When an unsupported (100) nanosheet comprising 8 cationic layers of t-Hf0.5Zr0.5O2 (P42/nmc) (indexing basis (a, b, c) = (3.6, 3.6, 5.2) Å, interleaved Hf and Zr planes, ε_∥ = -3% (biaxial), both faces bare) is calculated with one-shot HSE06 on r2SCAN+rVV10 orbitals and geometries (remark: not checked against measurements; the film left that phase as it relaxed, and what it became depends on the search; the k-mesh can miss a band edge), the ionisation energy I (mean of top and bottom faces) is 6.84 eV and the electron affinity averaged over both surfaces is 1.90 eV.